r2SCAN+rVV10 run on thorium ditelluride [No. 62] finished: Te vacancy formation energy E_vac at the surface = 1.99 eV
r2SCAN meta-GGA run on In3GaN4 [P63mc] finished: net magnetic moment μ = 0.00 μB/atom